Simulation summary

[r2SCAN shifted to the HSE06 gap] MgCdS2 (space group R3m): ordinary-ray index of refraction at a wavelength of 589 nm = 2.21, RI at 589 nm (along c) = 2.22
[r2SCAN+rVV10 shifted to the HSE06 gap] C17H16N2O3 (space group P-1, No. 2): refractive index for 589 nm light polarised at an angle of 52° to the b-axis = 1.68, n (λ = 589 nm, E at 34° to c) = 1.86, index of refraction at 589 nm along a principal axis tilted 32° from a = 2.20
[r2SCAN shifted to the HSE06 gap] NaAlO2 (space group Pna21): refractive index along the a axis at 589 nm = 1.57, refractive index n_b at 589 nm = 1.56, RI at 589 nm (along c) = 1.57; vs experiment: refractive index = 1.566 (at 589 nm)
[r2SCAN+U+rVV10 shifted to the HSE06 gap] CsMn2PuBr8 (space group R-3, No. 148): ordinary-ray index of refraction at a wavelength of 589 nm = 1.80, RI at 589 nm (along c) = 1.82
[r2SCAN+rVV10 shifted to the HSE06 gap] Ca3BiN (space group P6_3/mmc, No. 194): ordinary-ray index of refraction at a wavelength of 589 nm = 3.66, RI at 589 nm (along c) = 3.33
[r2SCAN+rVV10 shifted to the HSE06 gap] In2TaBr8 (space group P-1, No. 2): n (λ = 589 nm, E at 51° to c) = 0.45, refractive index for 589 nm light polarised at an angle of 47° to the b-axis = 2.23, index of refraction at 589 nm along a principal axis tilted 20° from a = 2.40
[r2SCAN+rVV10 shifted to the HSE06 gap] Rb2NdTbS4 (space group P2/m, No. 10): refractive index along c* at a wavelength of 589 nm = 2.18, refractive index n_b at 589 nm = 2.31, refractive index along the a axis at 589 nm = 2.31
[r2SCAN+rVV10 shifted to the HSE06 gap] NaAg2ThCl8 (space group P2/m): refractive index n_b at 589 nm = 1.79, index of refraction at 589 nm along a principal axis tilted 18° from a = 1.87, n (λ = 589 nm, E at 13° to c) = 1.86
[r2SCAN+rVV10 shifted to the HSE06 gap] KSr2USe5 (space group Immm, No. 71): refractive index along the a axis at 589 nm = 2.90, refractive index n_b at 589 nm = 3.02, RI at 589 nm (along c) = 3.09
[r2SCAN shifted to the HSE06 gap+SOC] LaPoF (space group P6_3/mmc, No. 194): ordinary-ray index of refraction at a wavelength of 589 nm = 3.21, RI at 589 nm (along c) = 3.49
[r2SCAN+rVV10 shifted to the HSE06 gap] C3Se2Cl4 (space group P21/m): n (λ = 589 nm, E at 39° to c) = 1.72, index of refraction at 589 nm along a principal axis tilted 40° from a = 2.54, refractive index n_b at 589 nm = 2.93
[r2SCAN+rVV10 shifted to the HSE06 gap] Rb2NaLiTe2 (space group Ibam): refractive index along the a axis at 589 nm = 2.18, refractive index n_b at 589 nm = 2.19, RI at 589 nm (along c) = 2.18
[r2SCAN shifted to the HSE06 gap] huntite-type YGa3(BO3)4 (space group R32, No. 155): ordinary-ray index of refraction at a wavelength of 589 nm = 1.81, RI at 589 nm (along c) = 1.74
[r2SCAN+U shifted to the HSE06 gap] CsMnF4 (space group P4/n): ordinary-ray index of refraction at a wavelength of 589 nm = 1.64, RI at 589 nm (along c) = 1.61
[r2SCAN+rVV10 shifted to the HSE06 gap] C7H13NO2 (space group P-1, No. 2): index of refraction at 589 nm along a principal axis tilted 54° from a = 1.58, n (λ = 589 nm, E at 44° to c) = 1.63, n (λ = 589 nm, E at 47° to c) = 1.67
[r2SCAN shifted to the HSE06 gap+SOC] LiLaPaN3 (space group Cmcm): refractive index along the a axis at 589 nm = 3.08, refractive index n_b at 589 nm = 2.84, RI at 589 nm (along c) = 2.72